First-principles data

crystal; space group; functional; transverse wave speed c_T in a polycrystalline solid [km/s]; Debye temperature from elastic constants [K]
CoMnRhTi3; I4/mmm, tetragonal; MACE-MPA-0 (machine-learned potential); 2.981; 415.9